DFT results

* AlBN2 (P3m1), P = 5 GPa: GGA-PBE ΔV/V_0 -1.953 %
* Mo7Ir3 (P3m1): GGA-PBEsol formation enthalpy 0.0 eV atom⁻¹
* CuTlO2 (R-3m): GGA-PBE (remark: doubtful) DOS near E_F (about ±0.2 eV) 0.490 states/eV per atom
* B6N5P (Cm), +2% (010) biaxial strain, out-of-plane dimension fixed: HSE06@PBE computed band-gap energy 2.2 eV
* CuAu-ordered GaP0.5As0.5, -0.5% uniaxial strain parallel to [001]: GW (G0W0@PBE) computed minimum direct energy gap 1.662 eV [measured: GaP0.5As0.5 (alloy, F-43m): smallest direct gap 2.04 eV (polycrystal, 1e+17 carriers per cm³, 300 K, electroreflectance)]
* orthorhombic NiGe (Pnma): DFT-LDA DOS near E_F (about ±0.2 eV) 0.267 states/eV per atom
* Ti3W3Al2C4 (P-3m1): r2SCAN+SOC DOS near E_F (about ±0.4 eV) 0.327 states/eV per atom
* rutile titanium(IV) oxide, +2% uniaxial strain parallel to [001]: GGA-PBEsol lowest q = 0 optical phonon frequency ν_opt (minus sign if imaginary) -72.74 1/cm, mean clamped-ion dielectric constant 8.101, orientationally averaged refractive index in the long-wavelength limit 2.846 [measured: unstrained TiO2 (rutile, P42/mnm): electronic permittivity 7.37 (weighted mean over directions), refractive index 2.903 (at 589 nm, higher of two principal indices)]